DFT results

1. Ag₂Ba₃Si₂ in C2/m: r2SCAN EFG tensor eigenvalue Vzz for Ag 16.6 ×10²¹ V/m², EFG asymmetry parameter η at the Ag site 0.55, EFG tensor eigenvalue Vzz for Si -1.56 ×10²¹ V/m², EFG asymmetry parameter η at the Si site 0.95
2. CaMoP₂Ru in I-4m2: r2SCAN formation enthalpy -0.81 eV atom⁻¹
3. Ca₇Pd₃ in P6₃mc: r2SCAN interband ε2 at 3 eV 4.1, interband ε2 at 5 eV 2.4
4. PrRuSn in Pnma: r2SCAN per-atom electron population of the occupied Pr(5d) states 2.3, EF-referenced center of mass of the occupied Pr 5d partial DOS -2.00 eV, per-atom electron population of the occupied Ru(4d) states 7.5, EF-referenced center of mass of the occupied Ru 4d partial DOS -1.75 eV, per-atom electron population of the occupied Sn(5s) states 1.3, EF-referenced center of mass of the occupied Sn 5s partial DOS -7.74 eV